trigonal BaMgCu₂P₂ (P3̄m1) | rSCAN (remark: doubtful: it includes the strain energy of another functional's geometry) | formation energy: -0.69 eV/atom
tetragonal PdAuAl₂ (P4/mmm) | DFT-r2SCAN | formation energy: -0.60 eV/atom
orthorhombic Co₂PtMn (Pmmm) | DFT-r2SCAN (remark: not the ground state; doubtful: it relaxed to a cell whose proportions differ from the given one's by over 8%) | formation energy: -0.09 eV/atom
rhombohedral HgIn₄Sb₄Se (R3m) | SOGGA | formation energy: -0.06 eV/atom